Simulation summary

formula  space group  system  theory  remark  result
Sc2IrPt  P4/mmm  (110) surface, 9.1 Å film  LDA  -  work function 3.9 eV
Y4Ru2Ag  R-3m  (0001) surface, 7.7 Å film  r2SCAN  -  work function 2.6 eV
hexagonal CaMg6Zn6(10-11)  #191  t_film = 4.2 Å  PBEsol  -  theoretical band gap 0.0 eV
cubic WFe4Al  #216  neutral Al-on-Fe antisite defect, supercell size: 24 atoms, reference: pure elements  r2SCAN  -  E_form -0.4 eV
orthorhombic CrPt2  #69  neutral B interstitial, supercell of 36 atoms, under chromium-rich conditions  PBEsol  doubtful: it relaxed to a cell whose proportions differ from the given one's by over 8%  E_form 0.9 eV
orthorhombic Y6In5Ga  #65  -  PET-OMat-S (machine-learned potential)  without LO-TO splitting  highest phonon wavenumber at q = 0 (without LO–TO splitting) 174 cm^-1
tetragonal FeNi5Ga2(100)  #139  t_film = 7.3 Å  HSE06  -  electronic density of states near the Fermi level (within about 0.2 eV) 0.292 states/eV per atom; spin polarisation in the vicinity of the Fermi level 19.42 %; maximum local spin moment 3.462 Bohr magnetons
tetragonal In2Au2Sn3  #107  Hg atom occupying an In lattice site (12-fold site), 1 out of 10  WC  -  electronic density of states near the Fermi level (within about 0.4 eV) 0.393 states/eV per atom
cubic K2NaIrH6  #225  Cd atom occupying an Ir lattice site, 1 out of 4  PBEsol  -  energy of substitution 4.2 eV
trigonal Pt3Ag2  #164  -  r2SCAN+SOC  doubtful: it includes the strain energy of another functional's geometry  formation energy from the elements 0.0 eV/atom
monoclinic MgV2O6  #12  Se atom occupying an O lattice site (5-fold site), 1 out of 36  PBEsol  -  energy of substitution 4.0 eV
monoclinic Ba3Ga4Si2  #12  neutral Ga vacancy defect (next to 1 Ga and 2 Si), 27 atoms/cell  PBEsol  -  electronic density of states near the Fermi level (within about 0.4 eV) 0.545 states/eV per atom